{"compound": "4H hexagonal Ag", "system": "substitutional gallium dopant (site 2 of 2), dopant: Ga, 6.25%", "method": "HSE06", "DOS within ~0.4 eV of E_F [states/eV per atom]": 0.281}
{"compound": "Pd3Pt (11-20)", "space_group": "P-6m2, hexagonal", "system": "5.5 Å thick layer", "method": "TASK", "E_vac − E_F [eV]": 4.75}
{"compound": "AsNbSc", "space_group": "P4/nmm, tetragonal", "system": "titanium-on-scandium substitution, substituted fraction x = 1/8", "method": "HSE06", "ΔE_sub [eV]": 0.72}
{"compound": "Cd4SeSTe2", "space_group": "Pm", "method": "MACE-MPA-0 (machine-learned potential)", "cell volume per atom [Å^3/atom]": 32.4}
{"compound": "ZnHfN2", "space_group": "P3m1", "system": "Si substituting for N (6-fold site), 1 in 18", "method": "DD-RSH-CAM", "remark": "doubtful", "calculated widest band gap in the vicinity of the Fermi level [eV]": 1.128}
{"compound": "InAl2BAs4", "space_group": "R3m", "system": "(11-20) surface, 7.9 Å film", "method": "r2SCAN", "ionisation energy [eV]": 5.18}
{"compound": "Al5RuTi", "space_group": "P4/mmm, tetragonal", "system": "zirconium-on-titanium substitution, substituted fraction x = 1/4", "method": "HSE06", "DOS within ~0.4 eV of E_F [states/eV per atom]": 0.310}
{"compound": "Cu2ZnSiSe4", "space_group": "Pmn21", "system": "Bi substituting for Si, 1 in 4", "method": "LDA", "remark": "doubtful", "net magnetic moment of the simulation cell (spin only) [Bohr magnetons]": 0.000, "largest local magnetic moment (spin contribution) [Bohr magnetons]": 0.000}
{"compound": "FeSSe (010)", "space_group": "P2_1/c, monoclinic", "system": "5.5 Å thick layer", "method": "TASK", "electron affinity (EA) [eV]": 4.09}
{"compound": "BiCdTl3", "space_group": "P2_1/m, monoclinic", "method": "HISS", "DOS within ~0.4 eV of E_F [states/eV per atom]": 0.383}
{"compound": "TiVO4", "space_group": "Imm2", "system": "(010) surface, 5.6 Å film", "method": "r2SCAN", "electron affinity (EA) [eV]": 4.67}
{"compound": "Ni2TaTe3", "space_group": "P2_1/m, monoclinic", "system": "atomically thin sheet, 1L", "method": "MACE-MPA-0 (machine-learned potential)", "remark": "doubtful: it includes the strain energy of another functional's geometry", "formation energy [eV/atom]": -0.38}